Calculated properties

Formula, Space group, Theory, Result, measured
CuAl2PN4, I-42m, r²SCAN, K0 219 GPa, -
AlPd2Na, P4/mmm, r²SCAN, magnetic moment per atom 0.0 μB/atom, -
Zn2La2S5, Pnma, "PET-MAD, harmonic, on a structure that the potential relaxed and DFT didn't", "lowest zone-center optical phonon frequency (MLIP, imaginary shown as negative) 37 1/cm; ML-potential frequency of the top Gamma-point phonon excluding the LO shift 366 1/cm; lowest cell-doubling zone-boundary phonon frequency (MLIP, imaginary modes shown as negative) 21 1/cm; frequency of the most unstable phonon mode with a machine-learned interatomic potential (negative, or 0 if all modes are stable) 0 1/cm; maximum phonon frequency (machine-learning potential) 367 1/cm; average vibrational frequency calculated with a machine-learned force field 179 1/cm", -
Sr2MnCO3F5, P2_1/c, r²SCAN+U, modulus of rigidity (G) 24 GPa; modulus of elasticity in tension 63 GPa, -
Al4GeO8, P2_1/c, HSE, calculated minimum vertical gap between the valence and conduction bands 5.89 eV; density ρ 4.58 g/cm^3; energy above the convex hull of competing phases 39 meV/atom, Al4GeO8 (phase not stated): density 3.63 g/cm³
RuCsClO6, C2, r²SCAN, formation energy from the elements -0.9 eV atom⁻¹, -
Zr9C, P6_3/mmc, r²SCAN, average volume per atom 22 Å³/atom, -
Mg3SeS2, Cc, "diffusion Monte Carlo on cohesion (with LDA's fixed nodes, against r²SCAN)", cohesive energy correction ΔE_coh from diffusion quantum Monte Carlo -0.03 eV atom⁻¹, -
CrFe3O6, Cm, r²SCAN+U, energy gain ΔE of the spin-spiral (SS) state vs. the lowest collinear state 8.9 meV per magnetic atom; twist rate of the spin spiral 311 ° per nm; real-space periodicity of the spiral magnetic order 12 Å, -
Ga4Sb2O9, Pbam, r²SCAN, average volume per atom 13 Å³/atom, -
MoTaRhO7, P6_3mc, r²SCAN+rVV10, calculated minimum vertical gap between the valence and conduction bands 1.61 eV, -
Ni(SCN)2, C2/m, r²SCAN+rVV10, formation energy from the elements 0.1 eV atom⁻¹, formation enthalpy 22.8 kcal/mol (298 K)
MnHgGeO4, Pnma, r²SCAN+U+rVV10, K0 130 GPa, -
Cu5Zr3, Cmce, "the learned potential PET-MAD, at its own relaxed structure and not DFT's", mean atomic volume of the MLFF-optimized structure 16.04 Å³/atom; MLFF-predicted E_form after MLFF relaxation -0.078 eV atom⁻¹; MLIP energy above competing phases (MLIP-relaxed structures) 107 meV/atom, -
SrSb2B2O7, R32, HSE, calculated band gap Eg 3.4 eV, -
CuY3Te5, Cm, r²SCAN, density ρ 5.55 g/cm^3; energy above the convex hull of competing phases 25 meV/atom; cohesive energy Ec 4.47 eV atom⁻¹, -
Mo2Au2CoTe5, P2_1/m, "PET-OMat, harmonic, on a structure that the potential relaxed and DFT didn't", "lowest zone-center optical phonon frequency (MLIP, imaginary shown as negative) -2 1/cm; ML-potential frequency of the top Gamma-point phonon excluding the LO shift 291 1/cm; lowest cell-doubling zone-boundary phonon frequency (MLIP, imaginary modes shown as negative) -39 1/cm; frequency of the most unstable phonon mode with a machine-learned interatomic potential (negative, or 0 if all modes are stable) -39 1/cm; maximum phonon frequency (machine-learning potential) 291 1/cm", -
Fe3LiK4Cl14, C2/m, r²SCAN+U+rVV10, modulus of rigidity (G) 14 GPa; modulus of elasticity in tension 36 GPa, -
Fe4Ta2O9, C2, r²SCAN+U+rVV10, formation energy from the elements -2.3 eV atom⁻¹, -
elpasolite AlLiK2H6, -, r²SCAN, density ρ 1.67 g/cm^3; energy above the convex hull of competing phases 7 meV/atom; cohesive energy Ec 2.45 eV atom⁻¹, AlLiK2H6 (R-3m): density 1.571 g/cm³
FeMoO3, R-3, r²SCAN+U, density ρ 5.98 g/cm^3; energy above the convex hull of competing phases 15 meV/atom, -
ZrCr2ZnSe6, P2/m, r²SCAN+rVV10, formation energy from the elements -1.1 eV atom⁻¹, -
BiNi2AlO6, Pbcm, r²SCAN+U+rVV10, average volume per atom 10 Å³/atom, -
AlMgSr2N3, P1, r²SCAN, formation energy from the elements -1.0 eV atom⁻¹, -